BCl3 adsorbed on Ge(111), with one Cl on each top Ge atom, coverage 0.80 per nm², intact / r2SCAN+rVV10 / minimum nonbonded Cl(ads)···Cl(surf) distance: 3.68 Å / maximum change in B–Cl bond length upon adsorption: 0.001 Å